Task: estimate the rev-vdW-DF2 on r2SCAN+rVV10 geometries result for the reaction Hf-O + H2 → Hf-H + H-O of one molecule with one Hf-O bond in glassy HfO<sub>2</sub> (for a single typical 2.17 Å bond, target Hf 7-fold coordinated by O, leaving O 4-fold by Hf at 101°, 106° and 130° to the bond) (remark: the same calculation in r2SCAN+rVV10 missed its lab check on reaction energies; a learned potential made the glass; other bonds change too; the search is unsure in glasses with a metal; the attacked bond doesn't fully break).
Answer: energy of the product minus that of the free molecule plus the empty glass 2.11 eV

Task: estimate the ωB97M-V/C-PCM//B3LYP-D4 result for aqueous-phase Si-C bond scission by acidic hydrolysis (H<sub>3</sub>O⁺) in the Si(CH<sub>2</sub>SiH<sub>3</sub>)(OH)<sub>2</sub>-CH<sub>2</sub>SiH<sub>3</sub> cluster model of SiC or SiCO (3 additional explicit water molecules, 1 M etchant, direct pathway without adduct formation) (remark: this method missed its lab check; a lower path may exist; probably too high, as the hydronium must stay beside the bond).
Answer: ΔG‡(25 °C, largest rise from reactants or any earlier minimum) 153.7 kJ mol⁻¹ and decadic logarithm of the Eyring–Polanyi rate per bond in s⁻¹ at 25 °C with etchant at 1 mol dm⁻³ -14.1